Calculated properties

We ran our DFT code (PBEsol) on Si: silicon with 1 F and 2 Si added, structure 05c48e and found that its energy relative to the initial configuration is -0.36 eV.

When boron-doped diamond (C) with [B] = 10^19.65 cm⁻³ grown at 1700 °C is calculated with VASP (PBEsol with hybrid band edges), the log₁₀ of the valence-band hole concentration in cm⁻³ is 17.56, the log10 of the solubility limit in cm⁻³ is 19.76 and the dopant chemical potential relative to saturation is -0.0774 eV.

When magnesium monoxide (#225) is calculated with r2SCAN, the stabilisation energy of the self-trapped hole relative to the delocalised hole is 0.33 eV and the hole polaron level depth (ε_pol − E_VBM) is 1.12 eV.

We ran r2SCAN on LiCaH3 (I4/mcm) and found that its net magnetization is 0.00 Bohr magnetons per atom.

We ran r2SCAN on an AcPtSb(100) slab (#216) and found that its IP is 3.59 eV.

We ran r2SCAN on interstitial H in PrRu3B2 (P6/mmm) (remark: 4f moments left out) and found that its interstitial hydrogen binding energy is 0.05 eV, its lattice volume expansion due to a single hydrogen interstitial is 3.1 Å^3 and its change in total cell magnetisation on addition of one hydrogen atom is 0.00 μ_B.

When H2O/NaF(001) (ε = −2%) is calculated with PBE-D3, the separation between adsorbate and surface site is 2.57 Å and the ΔE_vac is 0.061 eV.

When Cu4TiSe4 (#215) is calculated with r2SCAN, the high-frequency dielectric constant ε∞ (r2SCAN) is 9.61.

When La3CuGaS7 (#173) is calculated with r2SCANh, the net magnetization is 0.01 Bohr magnetons per atom.

When a Rb2Pt3Tl5(0001) slab (#191) is calculated with r2SCAN, the surface energy is 0.01 J m-2.

We ran r2SCAN on EuCu4As2 (#166) and found that its D_calc is 8.14 g/cc, its energy above the convex hull of competing phases is 24 meV/atom, its atomisation energy per atom is 3.80 eV/atom and its D(EF) is 0.33 per eV per atom.

When a B2 HfIr(110) slab is calculated with PBE, the surface energy is 1.38 J m-2.

When a LaRu(210) slab (#221) is calculated with PBE, the work function Φ is 2.50 eV.

We ran VASP (PBE) on the NV⁻ center in 3C-SiC with Ge at the cap site and Sn at the back site under (−2, 0, 0)% strain and found that its zero-field splitting D is 1539 MHz, its E (ZFS) is 122 MHz, its contact hyperfine parameter a for ¹³C on site C1 is 70.2 MHz and its dipolar part b of the ¹³C hyperfine tensor at C1 is 21.5 MHz.

We ran DD-RSH-CAM on Na2MgCl4 (Pbam) and found that its calculated band-gap energy is 8.65 eV.

We ran r2SCAN on BiPO4 (C2221) and found that its ΔHf is -2.04 eV/atom. In experiments on BiPO4 (monoclinic, P21/c), the formation enthalpy is -1173 kJ/mol.